crystal  symmetry  system  theory  E_surf [J m-2]
Ti₄N₅H  #79  (130) face  DFT (r2SCAN)  1.3